DFT results

compound  symmetry  system  method  result
Al3NbO7  Cmmm  -  SevenNet-0 (machine-learned potential)  lowest optical-branch frequency at the BZ center (negative for an imaginary mode) -352.3 1/cm
cubic cesium hexabromoselenate (Cs2SeBr6)  No. 225  uniaxially strained by -1.2% along [111]  DFT-PBEsol  lowest optical-branch frequency at the BZ center (negative for an imaginary mode) 37.19 1/cm; ε_∞ (isotropic average) 4.559; zero-frequency electronic refractive index (directional average) 2.135; linear birefringence (e-ray index minus o-ray index) 0.023
orthorhombic indium aluminum antimonide InAl3Sb4  No. 25  ε_biax = -2.25% in the (100) plane  DFT-PBE  lowest optical-branch frequency at the BZ center (negative for an imaginary mode) 44.56 1/cm
tetragonal barium ruthenium titanium oxide Ba2RuTiO6  No. 123  -  DFT-PBEsol  lowest optical-branch frequency at the BZ center (negative for an imaginary mode) 66.13 1/cm
hexagonal TaNb2CN2  No. 187  -  DFT-PBEsol  lowest optical-branch frequency at the BZ center (negative for an imaginary mode) 134.1 1/cm
brannerite-type thorium titanate  -  -  DFT (r2SCAN)  lowest optical-branch frequency at the BZ center (negative for an imaginary mode) 113.5 1/cm; ε_∞ (isotropic average) 5.051; zero-frequency electronic refractive index (directional average) 2.248
orthorhombic boron nitride (BN)  No. 42  ε_biax = -1.2% in the (010) plane  optB88-vdW  lowest optical-branch frequency at the BZ center (negative for an imaginary mode) 705.1 1/cm
hexagonal tungsten molybdenum sulfide WMoS4  No. 187  -  LDA+SOC  lowest optical-branch frequency at the BZ center (negative for an imaginary mode) 31.83 1/cm
hexagonal strontium calcium oxide SrCaO2  No. 187  -  DFT-PBEsol  lowest optical-branch frequency at the BZ center (negative for an imaginary mode) 147.7 1/cm; ε_∞ (isotropic average) 4.000
cubic scandium mononitride  -  ε_biax = -3% in the (001) plane  DFT-PBEsol  lowest optical-branch frequency at the BZ center (negative for an imaginary mode) 219.1 1/cm
trigonal cobalt nickel silicide Co2NiSi6  No. 164  ε_biax = -1.2% in the (0001) plane  GFN1-xTB (tight binding)  lowest optical-branch frequency at the BZ center (negative for an imaginary mode) 49.68 1/cm
orthorhombic HfZr2SiO8  No. 21  -  SevenNet-0 (machine-learned potential)  lowest optical-branch frequency at the BZ center (negative for an imaginary mode) 86.09 1/cm